crystal & space group & case & method & Bader charge of the Ru atom in charge state +2 [e] & Bader charge of the Ru atom in charge state +1 [e] & Bader charge of the Ru atom in charge state 0 [e] \\
\hline
ordered Mg0.125Zn0.875Se & F-43m & interstitial Ru atom, an ordered alloy & DFT (r2SCAN) & 0.40 & 0.24 & 0.08 \\